DFT results

bare Ru(0001), surface Ru atom (bonded to 9 Ru, and to C of the adsorbate; 0.1 Å above the adsorbate-free surface's top heavy atom; one of 2 alike) beside intact adsorbed RuCpEt(CO)2, coverage 0.99 per nm² by RPBE ΔSCF on r²SCAN+rVV10 geometries (remark: its lab check passed, but had no case like this; at best metastable, as a reacted form is lower) → core-level Ru 3d5/2 binding energy (from the Fermi level, calibrated to one measured line) 279.71 eV, core-level Ru 3d5/2 binding-energy shift (relative to the substrate's own line) -0.28 eV